DFT (PBEsol) run on Na6Mn2C2AsPO14 (Pm) finished: average electron effective mass = 0.56 m₀
DFT (PBE) run on BiSb3Se2Te4 (Cm) (remark: doubtful: the gap is so narrow that the bands may be inverted) finished: average electron effective mass = 0.11 m₀